Calculated properties

With ωB97M-V//ωB97X-D3(BJ), we obtain for gaseous Pt(CO)2(PH3) (name: dicarbonyl(phosphine)platinum) an E(cation//cation) − E(cation//neutral) of -0.87 eV and a ΔE_relax (anion, neutral geometry → anion geometry) of -0.14 eV.